DFT results

Calculations on the gas-phase ion-pair formation e⁻ + GeOF → GeO⁺ + F⁻ + e⁻ with r2SCAN-D4//ωB97X-D3(BJ) (remark: not checked against measurements) yield a reaction threshold energy from thermochemistry at 0 K of 10.44 eV.

With scalar-relativistic r2SCAN, we obtain for an isolated pair of neutral He and Pb atoms (lowest electronic state found, classical scattering by the repulsive part of the potential, by centre-of-mass energy) (remark: not checked against measurements) a diffusion cross-section Q⁽¹⁾ at E = 100 eV of 1.98 Å², a diffusion cross-section Q⁽¹⁾ at E = 300 eV of 1.01 Å², a diffusion cross-section Q⁽¹⁾ at E = 1000 eV of 0.429 Å² and a diffusion cross-section Q⁽¹⁾ at E = 3000 eV of 0.170 Å².